{"formula": "ThMnCoSn2 (101)", "sg": "P4/nmm", "xc": "DFT (r2SCAN)", "work function φ [eV]": 3.31}
{"formula": "YOsO4", "sg": "P2_1/c", "xc": "hybrid DFT (HSE06)", "calculated VBM–CBM gap [eV]": 2.13}